Computed values

Formula, Symmetry, System, Functional, Remark, Result
C28H28MnN6O12, P-1, -, HSE06, -, calculated band gap E_g 2.9 eV
ScSb2S4Br, C2/m, -, r²SCAN+rVV10, -, EFG tensor eigenvalue V_zz for Sc -1.50 ×10²¹ V/m²; Sc quadrupolar asymmetry parameter η_Q 0.80; absolute value of the nuclear quadrupole coupling constant of scandium 7.96 MHz; highest Sc NQR frequency 1.59 MHz; EFG tensor eigenvalue V_zz for Br -7.38 ×10²¹ V/m²; Br quadrupolar asymmetry parameter η_Q 0.11
Mg16PtZn12, Cm, -, r2SCAN, -, ΔH_f -0.1 eV/atom
ZrNbO4, Cmmm, -, r2SCAN, -, ⟨V_Bader⟩(Zr) 10.1 Å^3; ⟨V_Bader⟩(Nb) 10.6 Å^3; ⟨V_Bader⟩(O) 13.5 Å^3
Cu3Zn, I4/mmm, -, r2SCAN, -, partial DOS of Cu 3d states at E_F per eV and Cu atom 0.088; partial DOS of Zn 3d states at E_F per eV and Zn atom 0.008
Tl2In3I5, C2/m, -, r²SCAN+rVV10 shifted to the HSE06 gap, -, static refractive index n(0) 2.58; ion-clamped dielectric constant 6.65; refractive index at 589 nm 2.96; long-wavelength Δn 0.005; Δn at 589 nm 0.012; photon energy at which the direct absorption coefficient reaches 1 μm⁻¹ 1.92 eV
Fe2Pd8Sb, C2/m, -, r2SCAN, -, site-projected magnetic moment of Fe 3.49 μ_B
IrSi2, Cmce, -, r2SCAN, -, average net Bader charge per Ir atom -1.98 e; average net Bader charge per Si atom 0.99 e
TaWCr4, F-43m, -, r2SCAN, "metallic, and in good metals electrons carry most of the heat", bulk/shear modulus ratio 3.59; longitudinal speed of sound 5.63 km/s; transverse elastic wave velocity v_t 2.54 km/s; average sound velocity 2.86 km/s; θ_D 360 K; minimum phonon thermal conductivity 1.1 W m⁻¹ K⁻¹
Mg3Pd4, R-3, -, r2SCAN, -, ε_2 at 0.5 eV excluding the intraband (Drude) term 96; ε_2 at 0.75 eV excluding the intraband (Drude) term 50; ε_2 at 1 eV excluding the intraband (Drude) term 30; ε_2 at 1.25 eV excluding the intraband (Drude) term 21; ε_2 at 1.5 eV excluding the intraband (Drude) term 17; ε_2 at 2 eV excluding the intraband (Drude) term 13
SrBi2InO6, R3, -, r2SCAN, -, net spin moment 0.1 Bohr magnetons per atom
C8H20N2O2S, C2/c, -, r²SCAN+rVV10 shifted to the HSE06 gap, -, static refractive index n(0) 1.56; ion-clamped dielectric constant 2.44; refractive index at 589 nm 1.57; long-wavelength Δn 0.013; Δn at 589 nm 0.013; Abbe's number 71
Cs3Ho2TmTe6, C2/m, -, r²SCAN+rVV10, 4f levels left out, E_above_hull 1 meV per atom; density 6.03 g/cc; heat of formation with spin-orbit effects included -1.632 eV/atom
InSn2Se3, I4/mmm, -, r²SCAN+rVV10, -, density of states at the Fermi energy including spin-orbit interaction 0.23 per eV per atom
Ba6AgTe2I3, C2/m, -, r²SCAN+rVV10, -, "silver 4d occupation number per atom 9.9; silver 4d band centre (filled states only, Fermi level at zero) -4.92 eV; barium 5p occupation number per atom 6.0; barium 5p band centre (filled states only, Fermi level at zero) -14.90 eV; tellurium 5s occupation number per atom 1.9; tellurium 5s band centre (filled states only, Fermi level at zero) -11.70 eV"
L12 Pt3Sn, -, -, r2SCAN, -, volume-normalised absorption cross-section of a small spherical particle in water over 400–700 nm 9.5 μm²/μm³; volume-normalised absorption cross-section of a small spherical particle in water over 700–1350 nm 1.9 μm²/μm³
Li2CaCeBr8, P-1, -, r²SCAN+rVV10, -, E_above_hull 39 meV per atom; energy of cohesion 3.65 eV/atom; density 3.75 g/cc
ScTa5Ru6, Cmmm, -, r2SCAN, -, ρ × λ (worst axis) 13.3 ×10⁻¹⁶ Ω m²; transport spin polarisation 16 %
Hf2FeCoIr2Ga2, P-4m2, -, r2SCAN, "metallic, and in good metals electrons carry most of the heat", bulk/shear modulus ratio 2.14; longitudinal speed of sound 4.23 km/s; transverse elastic wave velocity v_t 2.27 km/s; average sound velocity 2.54 km/s; θ_D 307 K; minimum phonon thermal conductivity 0.81 W m⁻¹ K⁻¹
LiMnAlO4, Imma, -, HSE06, -, calculated min. direct gap 4.13 eV
Hf4ZrMnSb2, I4/mcm, 121Sb Mössbauer parameters, r2SCAN, -, Sb IS vs. InSb 2.15 mm/s; eQV_zz(Sb) -6.39 mm/s; EFG tensor eigenvalue V_zz for Sb 14.6 ×10²¹ V/m²; Sb quadrupolar asymmetry parameter η_Q 0.95
CaVF4, I4_1md, -, r²SCAN+U, -, minimum vanadium–fluorine bond distance d_min 2.07 Å; minimum calcium–fluorine bond distance d_min 2.20 Å
NbPtCuZn, F-43m, -, r2SCAN, -, K_0 194 GPa
Cs2SrEuSb2, P-4m2, -, r²SCAN+rVV10, -, electron band mass 0.44 m0